| formula | space group | system | theory | remark | result |
|---|---|---|---|---|---|
| Si2ON2 | Cmc21 | Re on Si's site | HSE06 | - | distance from the Re atom to its nearest neighbour, O (charge -1) 1.85 Å; displacement of the Re atom from the lattice site (charge -1) 0.31 Å; distance from the Re atom to its nearest neighbour, O (charge -2) 1.70 Å; displacement of the Re atom from the lattice site (charge -2) 0.75 Å; distance from the Re atom to its nearest neighbour, N (charge -3) 1.65 Å; displacement of the Re atom from the lattice site (charge -3) 0.99 Å |
| MgO (magnesium oxide) | - | rhenium-on-magnesium substitution | r2SCAN | - | distance from the Re atom to its nearest neighbour, O (charge 0) 2.18 Å; displacement of the Re atom from the lattice site (charge 0) 0.00 Å; distance from the Re atom to its nearest neighbour, O (charge -1) 2.26 Å; displacement of the Re atom from the lattice site (charge -1) 0.00 Å |
| anatase titanium dioxide | I41/amd | rhenium-on-titanium substitution | r2SCAN | - | distance from the Re atom to its nearest neighbour, O (charge +2) 1.84 Å; displacement of the Re atom from the lattice site (charge +2) 0.09 Å; distance from the Re atom to its nearest neighbour, O (charge +1) 1.88 Å; displacement of the Re atom from the lattice site (charge +1) 0.09 Å; distance from the Re atom to its nearest neighbour, O (charge 0) 1.98 Å; displacement of the Re atom from the lattice site (charge 0) 0.00 Å |
| normal spinel magnesium aluminate | - | rhenium-on-magnesium substitution | HSE06 | this charge state isn't settled | distance from the Re atom to its nearest neighbour, O (charge +2) 1.89 Å; displacement of the Re atom from the lattice site (charge +2) 0.02 Å; distance from the Re atom to its nearest neighbour, O (charge +1) 1.98 Å; displacement of the Re atom from the lattice site (charge +1) 0.01 Å; distance from the Re atom to its nearest neighbour, O (charge 0) 2.07 Å; displacement of the Re atom from the lattice site (charge 0) 0.01 Å |
| monoclinic ZrO2 | P21/c | Re on Zr's site | HSE06 | - | distance from the Re atom to its nearest neighbour, O (charge 0) 1.96 Å; displacement of the Re atom from the lattice site (charge 0) 0.25 Å; distance from the Re atom to its nearest neighbour, O (charge -1) 2.00 Å; displacement of the Re atom from the lattice site (charge -1) 0.23 Å |
| α-alumina | R-3c | rhenium-on-aluminum substitution | DD-RSH-CAM | - | distance from the Re atom to its nearest neighbour, O (charge +4) 1.76 Å; displacement of the Re atom from the lattice site (charge +4) 0.07 Å; distance from the Re atom to its nearest neighbour, O (charge +3) 1.76 Å; displacement of the Re atom from the lattice site (charge +3) 0.06 Å; distance from the Re atom to its nearest neighbour, O (charge +2) 1.89 Å; displacement of the Re atom from the lattice site (charge +2) 0.04 Å |
| α-tin monoxide | P4/nmm | rhenium-on-tin substitution | r2SCAN+rVV10 | - | distance from the Re atom to its nearest neighbour, O (charge 0) 2.02 Å; displacement of the Re atom from the lattice site (charge 0) 0.56 Å |
| β-gallium oxide | - | rhenium-on-gallium substitution, on the 4i site with 6 O neighbours at a mean 2.00 Å | HSE06 | - | distance from the Re atom to its nearest neighbour, O (charge +1) 1.99 Å; displacement of the Re atom from the lattice site (charge +1) 0.05 Å |
| hexagonal La2O3 | P-3m1 | Re on La's site | r2SCAN | - | distance from the Re atom to its nearest neighbour, O (charge 0) 1.93 Å; displacement of the Re atom from the lattice site (charge 0) 1.02 Å; distance from the Re atom to its nearest neighbour, O (charge -1) 2.02 Å; displacement of the Re atom from the lattice site (charge -1) 1.05 Å; distance from the Re atom to its nearest neighbour, O (charge -2) 2.02 Å; displacement of the Re atom from the lattice site (charge -2) 1.16 Å |